## orthorhombic ZnMgSi2P4 (P2221, orthorhombic), start: r²SCAN
G₀W₀@r2SCAN results
smallest direct quasiparticle gap from G0W0 on top of r2SCAN: 2.20 eV
energy of the minimum direct gap above Eg in r²SCAN-based G₀W₀: 0.00 eV

## rhombohedral V2CO (R-3m, rhombohedral)
r2SCAN results
total magnetic moment per atom: 0.00 Bohr magnetons per atom

## rhombohedral Ti4La2O11 (R3c, rhombohedral)
r2SCAN results
total magnetic moment per atom: 0.00 Bohr magnetons per atom

## monoclinic TiAlYO5 (C2/c, monoclinic), (100) surface
r2SCAN results
surface energy: 0.91 J/m2